Calculated properties

FeTe2 (C2/m) | DFT-r2SCAN | plasma energy ħω_p: 2.07 eV | square root of the mean-square Fermi velocity: 2.91 ×10⁵ m/s | bulk resistivity × electron mean free path: 35.7 ×10⁻¹⁶ Ω m² | smallest principal plasma frequency: 1.30 eV | largest principal value of ωp: 2.59 eV | ρλ product along the best axis: 23.5 ×10⁻¹⁶ Ω m²
Zn2Au2Ca3As4 (P-3m1, No. 164) | DFT-r2SCAN | Fermi-level DOS projected onto Ca 3d orbitals (per eV per Ca atom): 0.016 | Fermi-level DOS projected onto Au 5d orbitals (per eV per Au atom): 0.018 | Fermi-level DOS projected onto Zn 3d orbitals (per eV per Zn atom): 0.00 | Fermi-level DOS projected onto As 4s orbitals (per eV per As atom): 0.004 | Fermi-level DOS projected onto As 4p orbitals (per eV per As atom): 0.031
hexagonal manganese telluride | r2SCAN+rVV10 | ab-plane effective electron mass: 0.59 m_e | c-axis electron effective mass: 2.6 m_e
TaCuSi (Pnma) | DFT-r2SCAN | modulus of the copper nuclear quadrupole coupling e²Qq/h: 5.30 MHz | Cu NQR frequency ν_NQR (highest line): 2.84 MHz | Si-site Vzz: 2.74 ×10²¹ V/m² | η of the EFG at Si: 0.12
TaAgAu2 (P4/mmm) | DFT-r2SCAN | ⟨V_Bader⟩(Ta): 14.2 Å3 | ⟨V_Bader⟩(Ag): 16.3 Å3 | ⟨V_Bader⟩(Au): 19.4 Å3
RuCoSr2O6 (C2/m, No. 12) | r2SCAN+U | Sr-site Vzz: -1.97 ×10²¹ V/m² | η of the EFG at Sr: 0.71 | modulus of the strontium nuclear quadrupole coupling e²Qq/h: 14.6 MHz | Sr NQR frequency ν_NQR (highest line): 2.32 MHz | Co-site Vzz: 11.9 ×10²¹ V/m² | η of the EFG at Co: 0.08
Al2Pd4ZrY (P-6m2, No. 187) | DFT-r2SCAN | DOS at EF: 0.62 per eV per atom
PdTi2N (P6_3/mmc, No. 194) | DFT-r2SCAN | plasma energy ħω_p: 3.98 eV | square root of the mean-square Fermi velocity: 3.08 ×10⁵ m/s | bulk resistivity × electron mean free path: 10.7 ×10⁻¹⁶ Ω m² | smallest principal plasma frequency: 3.63 eV | largest principal value of ωp: 4.15 eV | ρλ product along the best axis: 9.71 ×10⁻¹⁶ Ω m²